- an extra Nb atom in amorphous Ti37Al27C36, relaxed from the largest voids, mean over sites: r²SCAN (remark: a learned potential made the glass) magnetic moment of Nb (at rest) 0.0 μB, distance from Nb to its nearest atom (at rest) 2.18 Å